Calculated properties

1. TeSe₂ (space group C2, No. 5), -2.25% isotropic strain within the (010) plane: HSE06+D3(BJ) calculated lowest direct bandgap 1.395 eV
2. ThAg₂Cs₂S₄ (space group C2/m, No. 12): rev-vdW-DF2 (remark: doubtful: it includes the strain energy of another functional's geometry) enthalpy of formation -1.31 eV per atom